Simulation summary

PET-MAD-S 1.6 (machine-learned potential) gives CdTiPAs (R3m) (+1% biaxial strain in the (0001) plane) a V/N of 24.8 Å³ per atom.
PBE gives AlNZr2 (No. 194) (+2% biaxial strain in the (0001) plane) a V/N of 16.9 Å³ per atom.
MACE-MPA-0+D3(BJ) (machine-learned potential) gives SSeSn (No. 9) a V/N of 27.8 Å³ per atom.
PET-OMat-S+D3(BJ) (machine-learned potential) predicts that In4GaP5 (Cm) (+3% biaxial strain in the (010) plane) has a V/N of 25.4 Å³ per atom.